Crystal  Symmetry  experimental value  Functional  Remark  Formation enthalpy [eV per atom]
orthorhombic SnAu2Ba2  Immm  -  DFT-HSE06  doubtful: it includes the strain energy of another functional's geometry  -0.73
CdSn4Se5  I4/mmm  -  DFT-r2SCAN  -  -0.45
orthorhombic tin monosulfide  P2_12_12_1  SnS (Pnma): formation enthalpy -105 kJ/mol  DFT-PBEsol  -  -0.48
trigonal Sn3S5Se  P31m  -  r²SCAN+D3(BJ)-ATM+SOC  doubtful: it includes the strain energy of another functional's geometry  -0.55
monoclinic Y3Ge2Si2  C2/m  -  DFT-HSE06  doubtful: it includes the strain energy of another functional's geometry  -0.83
tetragonal TaTi2Ge  P4/mmm  -  DFT-r2SCAN  -  -0.40
orthorhombic WBa2O5  Pnma  -  DFT-PBEsol  -  -2.79
orthorhombic Hg2CdTe3  Pmm2  -  DFT-r2SCAN  -  -0.32
triclinic IrScLu5O12  P1  -  DFT-r2SCAN  -  -3.23
monoclinic Zn5Cu4Ba2  C2/m  -  r²SCAN+SOC  doubtful: it includes the strain energy of another functional's geometry  -0.09
Bi2SeS3  Cm  -  PET-OMAD-S+D3(BJ) (machine-learned potential)  -  -0.44
monoclinic Ta3LiO8  P2_1/c  -  vdW-DF-cx  -  -3.08